Computed values

According to r²SCAN+rVV10, tetragonal Nb3Te2 [I4/mmm] has a rms displacement along one axis at 298 K (Nb) of 0.080 Å and a rms displacement along one axis at 298 K (Te) of 0.088 Å. According to r²SCAN+U and HSE06, delafossite AgCrO2 [R-3m] has a highest polar longitudinal frequency of 701 cm-1. According to r2SCAN, Co2Si-type dinickel germanide has a superconducting temperature at other mu star (0.10) of 0.14 K and a superconducting temperature at other mu star (0.16) of 0.00 K. At the r2SCAN level, hexagonal Li3Sb [P63/mmc] shows a highest polar longitudinal frequency of 410 cm-1.